Calculated properties

orthorhombic GeS, -2.4% isotropic strain within the (100) plane | rev-vdW-DF2 | distance from Ge to its farthest first-shell neighbor 2.469 Å | out-of-plane strain normal to (100) 0.802 %
Ge1 O1 P2 Si1 (No. 4), +1.5% isotropic strain within the (010) plane | r2SCAN | distance from Ge to its farthest first-shell neighbor 1.831 Å | out-of-plane strain normal to (010) -0.175 %
Ge1 O4 Si1 (No. 5), -1.2% isotropic strain within the (001) plane | PBE | distance from Ge to its farthest first-shell neighbor 1.759 Å | out-of-plane strain normal to (001) 0.261 %
C3 Ge1 Si4 (No. 38), uniaxial strain ∥ [010]: +2.4% | r2SCAN | distance from Ge to its farthest first-shell neighbor 2.235 Å | strain averaged over the two transverse directions -0.564 %
CoNiGeSi (P21/m), -3% biaxial strain in the (001) plane | PBEsol | distance from Ge to its farthest first-shell neighbor 2.621 Å | out-of-plane strain normal to (001) 3.320 %
Ge1 Ni1 Ru1 Si1 (No. 31), uniaxial strain ∥ [100]: -3% | r2SCAN | distance from Ge to its farthest first-shell neighbor 2.699 Å | strain averaged over the two transverse directions 0.783 %
Ge1 Hf1 O7 Y2 (No. 8), at a pressure of 2.5 GPa | r2SCAN | distance from Ge to its farthest first-shell neighbor 1.929 Å | relative volume change -1.905 %
SnGe2Si3N8 (Pm), -1% uniaxial strain along [001] | PBE | distance from Ge to its farthest first-shell neighbor 1.886 Å | strain averaged over the two transverse directions 0.273 %
Ge1 O8 Pb7 (No. 8), -1% isotropic strain within the (001) plane | rev-vdW-DF2 | distance from Ge to its farthest first-shell neighbor 1.956 Å | out-of-plane strain normal to (001) 0.938 %
Y2GeSiO7 (Cm), +1.5% biaxial strain in the (010) plane | PBE | distance from Ge to its farthest first-shell neighbor 1.779 Å | out-of-plane strain normal to (010) -1.593 %
GeSc2Se2Te2 (Imm2) | PBE (remark: doubtful) | distance from Ge to its farthest first-shell neighbor 3.207 Å
Ge1 Ni2 Pt2 Si3 (No. 6), uniaxial strain ∥ [010]: +1.5% | PBEsol | distance from Ge to its farthest first-shell neighbor 2.835 Å | strain averaged over the two transverse directions -0.555 %
Ge1 Mg1 Na2 O4 (No. 12), -3% isotropic strain within the (001) plane | PBEsol | distance from Ge to its farthest first-shell neighbor 1.956 Å | out-of-plane strain normal to (001) 1.367 %
Ge1 N8 Si4 Sn1 (No. 6), -2% isotropic strain within the (001) plane | PBE | distance from Ge to its farthest first-shell neighbor 1.859 Å | out-of-plane strain normal to (001) 1.352 %
PdPtGeSi (Pm), at 2.5 GPa | PBEsol | distance from Ge to its farthest first-shell neighbor 2.905 Å | relative volume change -1.440 %
C1 Ge3 Si6 Sn2 (No. 8), -2.25% isotropic strain within the (001) plane | r2SCAN | distance from Ge to its farthest first-shell neighbor 2.402 Å | out-of-plane strain normal to (001) 1.565 %